Calculated properties

According to r²SCAN+rVV10, a surface Zn atom (bonded to 3 O, and to O of the adsorbate; 1.2 Å below the adsorbate-free surface's top heavy atom; one of 2 alike) beside reacted acetic acid (split into C2H3O2 (on Zn) and H (on F)) on fluorinated wurtzite ZnO(0001), with 5.6 bridging F per nm² (surface coverage 0.92 nm⁻²) (remark: the slab has an unscreened polarization field; other products may be lower) has a shortest bond length Zn-O of 1.98 Å, a longest bond length Zn-O of 1.99 Å and a bond length Zn-O (to the adsorbate) of 2.11 Å.